DFT results

We ran LDA on β-Si2U(11-20) (10.0 Å thick film) and found that its magnetic moment is 0.53 μB per atom.

We ran LDA on CrGeO4(110) (I4_1md) (8.8 Å thick film) and found that its magnetic moment is 0.33 μB per atom.

When CeKSe4(100) (P4/nbm) (6.3 Å thick film) is calculated with EV93, the magnetic moment is 0.17 μB per atom.

When Mn3NaO6(010) (C2/m) (12.6 Å thick film) is calculated with LDA+U, the magnetic moment is 1.00 μB per atom.

When Fe2Ir3(10-11) (R-3m) (6.9 Å thick film) is calculated with r²SCAN, the magnetic moment is 1.42 μB per atom.

When CoNi5Pt (R3m) is calculated with PBEsol, the magnetic moment is 0.75 μB per atom.

When a 2D sheet of S2Se2VZr (P2/m) (1-layer-thick film) is calculated with rev-vdW-DF2, the magnetic moment is 0.18 μB per atom.

When CsS2Tb(11-20) (R-3m) (8.1 Å thick film) is calculated with HSE06, the magnetic moment is 1.50 μB per atom.